Calculated properties

Compound; Space group; System; Theory; Remark; Result
Li2MgSi; P-43m; Si vacancy, in the growth that favours it most; r²SCAN with HSE06 band edges; further charges may be stable; "formation energy with Fermi level at valence band top (charge +2) 0.86 eV; formation energy with Fermi level at valence band top (charge +1) 1.29 eV; formation energy with Fermi level at valence band top (charge 0) 1.77 eV"
Bi7O5F11; C2; (100) surface, ending in F over BiF, from the bulk band edges; DFT (r2SCAN); -; ionization energy 7.12 eV